1. TiI4 on the Al-terminated (110) surface of Al3Ti precovered with 17.1 H/nm², lateral cell area: 1.4 nm²: rev-vdW-DF2 (remark: the surface itself rearranges; the layer rearranges into a higher form than its reference, and a lower one may exist; an adsorbed state may be short-lived; it may split as it lands; the search may have missed a lower arrangement of the layer) shortest Ti–Al bond length between adsorbate and surface 2.65 angstrom, shortest I–Al bond length between adsorbate and surface 2.67 angstrom, largest Ti-I bond length inside the adsorbate 2.97 angstrom
2. alpha-quartz SiO2 (P3221), Ge on Si's site next to Zr on Si's site, net spin 0 μB at charge 0 and 1 μB at charge -1: HSE06 hybrid DFT (remark: the same atoms are lower as another defect; the pair isn't bound at some charges; such energies were too low in their lab check) vertical defect-to-conduction-band transition energy, initial charge -1 4.09 eV, vertical photoluminescence energy for hole capture at charge -1 3.73 eV
3. the aqueous cleavage of the Ge-O bond of Ge(GeH3)3-OH (a cluster model of germanium) by OH⁻, 3 further explicit waters, etchant at 1 mol/L, associative path: PBE0-D3(BJ)/SMD//B3LYP-D4 (remark: this method missed its lab check; rough, as its top isn't a saddle) overall free-energy barrier ΔG‡ (25 °C, largest climb from the reactants or any earlier minimum) 40.2 kJ mol⁻¹, log10 k (Eyring, per bond, k in s⁻¹, 25 °C, 1 M etchant) 5.7
4. amorphous multicomponent oxide with In, Ga and Zn cations in a mole ratio of 5:1:3, In atom (with a share of the trapped electrons; neighbours O at 2.14, 2.23, 2.23 and 2.32 Å; nearest metal In at 2.97 Å; 1.98 Å from the defect) at an O vacancy holding one H (charge -1; as H on metal; the missing O was bonded to 3 In and 1 Zn; nearest metals In at 1.6 Å, In at 2.0 Å, Zn at 2.1 Å, In at 2.7 Å and In at 3.4 Å): r2SCAN meta-GGA (remark: such values missed their lab check, which had only other elements; a learned potential made the glass; it may ionize in a larger cell; metals trap two of the electrons, and in HSE06 such forms are almost never as stable as charge +1) QCC C_Q for In-115 272 MHz, EFG tensor asymmetry 0.33
5. 4H-carborundum, scandium dopant on a silicon site next to a vanadium dopant on a silicon site, 4H polytype, charge +1, spin 1/2, on the quasi-cubic site of Si and the quasi-cubic site of Si, about C1 symmetry, nucleus: V with 4 C at 1.83 to 1.93 Å, part of the defect, 5.13 Å from the atom with the most spin: r²SCAN on HSE06 geometries (remark: transition-metal guests' couplings missed their lab check) A_iso(⁵¹V) 2.31 MHz, vanadium-51 axial hyperfine parameter b (with A∥ = a + 2b) -0.30 MHz
6. alpha-aluminium oxide, calcium-silicon pair (Ca_Al–Si_Al), net charge -2 e: r2SCAN meta-GGA q_Bader(O) for one atom 1.1 Å from the defect center -1.65 e, q_Bader(O) for one atom 1.9 Å from the defect center -1.69 e, average net Bader charge of 2 oxygen atoms at a distance of 2.5 Å from the defect centre -1.67 e, average net Bader charge of 2 oxygen atoms at a distance of 2.6 Å from the defect centre -1.64 e, q_Bader(Al) for one atom 2.9 Å from the defect center 2.47 e, q_Bader(O) for one atom 3.0 Å from the defect center -1.64 e
7. clean Mo(110), band of the Zn-C stretch of CH2 bonded to C and Zn (one mode per cell) at the reacting site after the step ZnEt2 → ZnEt* + Et*, A_cell = 1.1 nm²: r²SCAN+rVV10 (remark: the product may have lower forms) avg. bond length (stretching bonds) 1.969 angstrom, Cartesian IFC between the bonded atoms in the bond direction 8.9 eV/Å²
8. hydroxylated bixbyite In2O3(111), with 3.4 bridging OH per nm², surface O atom (bonded to H and In, and to Zn of the adsorbate; 0.8 Å above the adsorbate-free surface's top heavy atom) beside the adsorbed product of the step O-ZnEt* + H2O → O-Zn(OH)* + C2H6 (earlier: ZnEt2 binds at O-H and loses Et as C2H6), coverage 0.56 per nm²: r²SCAN+rVV10 (remark: the product may have lower forms) internuclear distance of the oxygen-hydrogen bond 0.96 angstrom, internuclear distance of the oxygen-indium bond 2.25 angstrom, O–Zn bond length to the adsorbate 1.91 angstrom